DFT results

C on the Si sublattice at the Σ5 (310)[001] symmetric tilt GB of CoSi₂ with the fluorite structure, 1 solute atom per 0.89 nm² by r2SCAN (remark: not checked against measurements) -> energy of the solute at its most stable segregation site minus that on a substitutional site in bulk CoSi₂ -2.13 eV